{"compound": "Y6Ti17O43", "space_group": "F-43m", "method": "DFT-r2SCAN", "mass density [g/cc]": 4.08, "energy relative to competing phases [meV per atom]": 69, "cohesive energy E_c [eV atom⁻¹]": 6.85}
{"compound": "FeAuB", "space_group": "#63", "method": "DFT-r2SCAN", "net spin moment [μ_B/atom]": 0.00}
{"compound": "Sr2Gd5As3Te4", "space_group": "I4/mmm", "method": "DFT-r2SCAN", "net spin moment [μ_B/atom]": 0.00}
{"compound": "K24Mg3InI32", "space_group": "#225", "method": "DFT-HSE06", "calculated band gap with SOC [eV]": 1.05}
{"compound": "RbGa2TiSbO8", "space_group": "P42/m", "method": "DFT-r2SCAN", "mass density [g/cc]": 5.56, "energy relative to competing phases [meV per atom]": 18, "cohesive energy E_c [eV atom⁻¹]": 5.03}
{"compound": "Sc7In3S12", "space_group": "#11", "method": "r²SCAN+rVV10", "ΔE_f [eV atom⁻¹]": -1.83}
{"compound": "LaCuZn", "space_group": "#62", "method": "DFT-r2SCAN", "volume per atom [Å³ per atom]": 20.8}
{"compound": "Cu3Au-type TiIr3", "method": "r²SCAN, from the Fermi surface", "mean plasma frequency [eV]": 5.88}
{"compound": "pyrochlore Hg2Ta2O7", "observed": "band gap = 1.8 eV (n-type electrode)", "method": "DFT-HSE06", "calculated band gap E_g [eV]": 2.09}
{"compound": "LiNi16Ge15", "space_group": "Pm", "method": "DFT-r2SCAN", "ΔE_f [eV atom⁻¹]": -0.25}
{"compound": "Ce3Ru2ZnN", "space_group": "#227", "method": "DFT-PBEsol", "net spin moment [μ_B/atom]": 0.00}
{"compound": "SiAs2O5", "space_group": "#36", "method": "HSEsol", "ΔE_f [eV atom⁻¹]": -1.87}
{"compound": "Bi15TcO8Se16", "space_group": "#99", "method": "DFT-HSE06", "calculated band gap E_g [eV]": 1.05}
{"compound": "Li3Mg5Ti14Si2O32", "space_group": "P1", "method": "r²SCAN+U", "mass density [g/cc]": 3.81, "energy relative to competing phases [meV per atom]": 46}
{"compound": "Ag2S", "space_group": "P43212", "observed": "Ag2S (P21/c): band gap = 1.03 eV", "method": "DFT-HSE06", "calculated direct band gap [eV]": 0.36}
{"compound": "Cu2MgRe2Cl12", "space_group": "#3", "method": "DFT-HSE06", "calculated direct band gap [eV]": 1.20}